Q: What does effective-mass theory with HSE06 parameters and dopant level give for strained GaP:Mg with N_Mg = 1.5×10¹³ cm⁻³ and ε = +0.5%?
A: The E_B is 44.6 meV.

Q: What does VASP (PBEsol) give for SnO, doped with 10^20.1 cm⁻³ K, grown at 400 °C with anion share 1 and 10^−2.5 bar of hydrogen, annealed at 275 °C (remark: hydrogen from H2 or its compound with the anion, whichever gives it the lower chemical potential)?
A: The log₁₀ of the hole density in cm⁻³ is 20.12, the log10 of the compensating charge concentration in cm⁻³ is 14.95 and the thermodynamic supersaturation is 0.457 eV.